Calculated properties

With RPBE, we obtain for Pt diffusion along the coincidence interface of Cu(111) with N-terminated TiN(111) (matched at 4:3 surface cells, rotated by 30°, TiN strained by -2.4% and -2.4%) (remark: the same calculation in r2SCAN missed its lab check; an idealized interface) an Em of the Pt–vacancy complex on Cu sites, ∥ [-101] of 1.20 eV and an Em of the Pt–vacancy complex on Cu sites, ∥ [1-21] of 1.20 eV.